Within TASK on r²SCAN+rVV10 geometries, a metal-ferroelectric-metal stack of (111)-oriented Pca2_1 Hf0.5Zr0.5O2 and Ir(111) electrodes at zero bias (6 cation planes thick, ordered alloy, fcc Ir strained to fit the film, abrupt single-domain model, polarization counted from cubic fluorite, with 1/2 N added for each outermost cation at its top interface, polarized away from the top interface) (remark: not checked against measurements) is found to have a ΔΦ_Bn (top interface, vs. stoichiometric interface) of 0.77 eV.

a ferroelectric Pca2_1 Hf0.5Zr0.5O2(001) film sandwiched between Ti-terminated TiN(111) electrodes under short-circuit conditions (8 cation planes thick, ordered alloy, rock-salt TiN strained to fit the film, single domain, polarization counted from cubic fluorite, with Ge in place of all the outermost cations at its top interface, polarized toward the top interface) was studied in RPBE on r²SCAN+rVV10 geometries (remark: not checked against measurements; an interface reacted; the reference film became distorted at an interface), where its ΔΦ_Bn (top interface, vs. stoichiometric interface) equals 1.26 eV.

Within LDA on r²SCAN+rVV10 geometries, a ferroelectric Pca2_1 ZrO2(001) film sandwiched between Ti-terminated TiN(111) electrodes under short-circuit conditions (8 cation planes thick, rock-salt TiN strained to fit the film, abrupt single-domain model, polarization counted from cubic fluorite, with 1/2 O added for each outermost cation at its top interface, polarized toward the top interface) (remark: not checked against measurements; a band edge is near the Fermi level in r2SCAN+rVV10, so carriers may spill into the film in the reference capacitor; electrons in the film probably pin an interface's barrier in the reference capacitor) is found to have a ΔΦ_Bn (top interface, vs. stoichiometric interface) of 0.05 eV.

tetragonal (P4mm) PbTiO3(001) sandwiched between RuO2-terminated SrRuO3(001) electrodes under short-circuit conditions (17 cation planes thick, ending in PbO, cubic perovskite SrRuO3 strained to fit the film, abrupt single-domain model, with La in place of all the outermost cations at its top interface, polarized away from the top interface, reached by spontaneous reversal from the opposite polarity) was studied in TASK on r²SCAN+rVV10 geometries (remark: not checked against measurements; sensitive to spin; carriers spilled into the film in r2SCAN+rVV10, so barriers and fields reflect a pinned band edge, not the interface; a band edge is near the Fermi level in r2SCAN+rVV10, so carriers may spill into the film in the reference capacitor), where its shift of the top interface's electron barrier from the stoichiometric interface's (with the stoichiometric capacitor polarized the opposite way) equals 0.83 eV.

Within PBEsol on r²SCAN+rVV10 geometries, the short-circuited Ru/wz-Al0.67Sc0.33N/Ru heterostructure with all layers (0001)-oriented (8 cation planes thick, ordered alloy with zigzag chains of the rarer cation, hcp Ru strained to fit the film, abrupt single-domain model, with 2/3 N added for each outermost cation at its top interface, polarized away from the top interface) (remark: not checked against measurements) is found to have a ΔΦ_Bn (top interface, vs. stoichiometric interface) of 0.87 eV.

Within r²SCAN+rVV10, a ferroelectric Pca2_1 Hf0.5Zr0.5O2(001) film sandwiched between W(110) electrodes under short-circuit conditions (single-domain ordered alloy film of 8 cation planes, atomically sharp contacts to bcc tungsten strained to match it, P with respect to cubic fluorite, 1/2 additional oxygen per outermost cation at the upper contact, polarized toward that contact) (remark: not checked against measurements) is found to have a ΔΦ_Bn (top interface, vs. stoichiometric interface) of -0.58 eV.

a ferroelectric Pca2_1 HfO2(111) film sandwiched between Ru(0001) electrodes under short-circuit conditions (6 cation planes thick, hcp Ru strained to fit the film, abrupt single-domain model, polarization counted from cubic fluorite, with 1/2 O added and 1/2 H added for each outermost cation at its top interface, polarized toward the top interface) was studied in LDA on r²SCAN+rVV10 geometries (remark: not checked against measurements), where its ΔΦ_Bn (top interface, vs. stoichiometric interface) equals 0.03 eV.

a ferroelectric Pca2_1 Hf0.5Zr0.5O2(001) film sandwiched between Ta-terminated TaN(111) electrodes under short-circuit conditions (8 cation planes thick, ordered alloy, rock-salt TaN strained to fit the film, abrupt single-domain model, polarization counted from cubic fluorite, with 1/2 O removed and 1/2 F added for each outermost cation at its top interface, polarized toward the top interface) was studied in r²SCAN+rVV10 (remark: not checked against measurements; an electrode reconstructed; an electrode reconstructed in the reference capacitor), where its ΔΦ_Bn (top interface, vs. stoichiometric interface) equals -0.28 eV.

a ferroelectric Pca2_1 ZrO2(001) film sandwiched between Mo(110) electrodes under short-circuit conditions (8 cation planes thick, bcc Mo strained to fit the film, abrupt single-domain model, polarization counted from cubic fluorite, with 1/2 O added for each outermost cation at its top interface, polarized away from the top interface) was studied in PBEsol on r²SCAN+rVV10 geometries (remark: not checked against measurements), where its ΔΦ_Bn (top interface, vs. stoichiometric interface) equals -0.14 eV.

a shorted capacitor of wurtzite Al0.67Sc0.33N (0001) between Mo(110) electrodes (8 cation planes thick, ordered alloy with zigzag chains of the rarer cation, bcc Mo strained to fit the film, abrupt single-domain model, with 1/3 H added for each outermost cation at its top interface, polarized toward the top interface) was studied in LDA on r²SCAN+rVV10 geometries (remark: not checked against measurements), where its ΔΦ_Bn (top interface, vs. stoichiometric interface) equals -0.02 eV.

a shorted capacitor of polar (Pca21) HfO2 (001) between W(110) electrodes (8 cation planes thick, bcc W strained to fit the film, abrupt single-domain model, polarization counted from cubic fluorite, with 1/2 O removed and 1/2 N added for each outermost cation at its top interface, polarized toward the top interface) was studied in LDA on r²SCAN+rVV10 geometries (remark: not checked against measurements), where its ΔΦ_Bn (top interface, vs. stoichiometric interface) equals -0.85 eV.

a shorted capacitor of polar (Pca21) HfO2 (001) between Ti-ended TiN(111) electrodes (8 cation planes thick, rock-salt TiN strained to fit the film, abrupt single-domain model, polarization counted from cubic fluorite, with 1/2 O removed and 1/2 N added for each outermost cation at its top interface, polarized toward the top interface) was studied in TASK on r²SCAN+rVV10 geometries (remark: not checked against measurements; a band edge is near the Fermi level in r2SCAN+rVV10, so carriers may spill into the film; electrons in the film probably pin an interface's barrier), where its ΔΦ_Bn (top interface, vs. stoichiometric interface) equals -1.38 eV.